Computed values

DFT-PBEsol gives Na$_2$TeF$_6$ (P-31m) (ordering with P-31m symmetry, 33% of pairs unlike) an electron effective mass of 3.38 m_e. r²SCAN+D3(BJ) predicts that CN$_2$OSe$_2$ (P2$_1$2$_1$2$_1$) (at 2 GPa) has an electron effective mass of 0.98 m_e. DFT-PBEsol predicts that ordered In$_{0.125}$Ga$_{0.625}$Al$_{0.25}$As (C2) (at 3 GPa) has an electron effective mass of 0.07 m_e. N12 gives NaCu2SbS4 (I-42m) an electron effective mass of 0.21 m_e. BEEF-vdW gives AlGeTaO6 (P4_2nm) ([001] axis strained uniaxially by +2%) an electron effective mass of 0.75 m_e. DFT (LDA) gives C$_7$H$_3$F$_2$N (P2$_1$/m) (at 3 GPa) (remark: doubtful) an electron effective mass of 1.93 m_e. r²SCAN+D4 gives C$_4$H$_{10}$N$_2$S$_4$ (P2$_1$/c) (shear strain of +4.5% between the [010] and [001] directions) an electron effective mass of 1.33 m_e. DFT-PBEsol predicts that BaAl2ZrO6 (P21/c) (-1.2% biaxial strain in the (001) plane) (remark: doubtful) has an electron effective mass of 0.84 m_e. r²SCAN+rVV10 gives magnesium monosulfide (MgS) (Cmcm) an electron effective mass of 0.52 m_e. TPSS predicts that ordered LiO$_4$I$_{0.5}$Br$_{0.5}$ (I-4m2) has an electron effective mass of 0.84 m_e. rVV10 predicts that C$_6$H$_8$O$_4$ (P1) (at 1 GPa) (remark: doubtful) has an electron effective mass of 2.42 m_e. optB88-vdW gives Cs3NbSe2Te2 (Fmm2) an electron effective mass of 0.85 m_e. DFT-r2SCAN predicts that Al$_4$B$_3$P$_7$ (Imm2) has an electron effective mass of 0.36 m_e. DFT-r2SCAN predicts that ordered Na$_{0.8}$Li$_{0.2}$I (R-3m) ((11-20) biaxial strain, ε = -2%) has an electron effective mass of 0.29 m_e. rev-vdW-DF2 gives C2As2F12N2Te4 (P21/c) (at 8 GPa) an electron effective mass of 0.65 m_e. DFT-PBEsol gives Ca$_3$MgMo$_4$O$_{16}$ (C2) (shear strain of +1.5% between the [001] and [010] directions) (remark: doubtful) an electron effective mass of 8.18 m_e. r²SCAN+D3(BJ) gives In2GaSe2S (P3m1) (at 1.5 GPa) an electron effective mass of 0.13 m_e. DFT-PBEsol predicts that CaPb$_2$O$_5$ (C2/c) has an electron effective mass of 0.21 m_e. TASK predicts that Si$_6$H$_{22}$N$_2$O$_6$P$_2$ (P2$_1$/c) (remark: doubtful) has an electron effective mass of 2.58 m_e. HLE17 predicts that Ge$_2$BiNbO$_6$ (R3) has an electron effective mass of 3.40 m_e. DFT-r2SCAN gives AgCuMgSiSe$_4$ (I-4) an electron effective mass of 0.16 m_e. DFT-r2SCAN predicts that BiMoN$_3$ (Ama2) (+2% [100] uniaxial strain, lateral dimensions fixed) has an electron effective mass of 0.40 m_e. In the lab, unstrained BaTiO3 (phase not stated) shows an electron mass of 10 m_e (smallest effective mass, slightly oxygen-deficient). DFT-PBEsol gives BaTiO3 (Amm2) (+3% shear strain between [010] and [100]) an electron effective mass of 0.71 m_e. SCAN+rVV10 predicts that YNaPb$_2$S$_4$ (P2/m) (remark: doubtful) has an electron effective mass of 0.69 m_e. DFT-PBEsol predicts that ordered In$_{0.5}$Sc$_{0.5}$N (P-3m1) has an electron effective mass of 0.17 m_e. DFT-r2SCAN predicts that ordered ZnS$_{0.25}$Te$_{0.75}$ (P3m1) has an electron effective mass of 0.17 m_e. DFT-PBEsol predicts that ordered Mg$_{0.5}$Hg$_{0.25}$Zn$_{0.25}$Se$_{0.75}$S$_{0.25}$ (Cm) has an electron effective mass of 0.13 m_e. DFT-PBEsol gives Be$_2$Cd$_3$SSe$_4$ (I-4m2) ((001) biaxial strain, ε = -3%) an electron effective mass of 0.11 m_e. BLYP+D3 predicts that C3H9ClSi (P21/m) (at 0.5 GPa) has an electron effective mass of 0.56 m_e. WC gives Ruddlesden-Popper distrontium titanate (I4/mmm) (remark: doubtful) an electron effective mass of 0.59 m_e. DFT-r2SCAN gives Sc$_2$AsSbO$_8$ (Cmmm) an electron effective mass of 0.36 m_e. GLLB-SC gives CaBiSe$_2$Br (C2/m) ((001) biaxial strain, ε = +1.5%) an electron effective mass of 0.35 m_e.